First-principles data

1. Pb8S5Se3 (#2), neutral selenium self-interstitial, supercell of 32 atoms: HISS computed largest E_g near the Fermi energy 1.068 eV, computed HOMO-LUMO energy gap ΔE_HL 1.068 eV